{"formula": "InGa4P2As3", "sg": "No. 160", "case": "at 1 GPa", "xc": "HSE06", "unit cell dimension a [Å]": 4.000, "cell length c [Å]": 49.07, "mass density [g/cm^3]": 4.986, "average distance from each atom to its closest neighbor [Å]": 2.413, "shortest bond length from P to its first coordination sphere [Å]": 2.350, "maximum first-shell P–neighbour separation r_max [Å]": 2.493}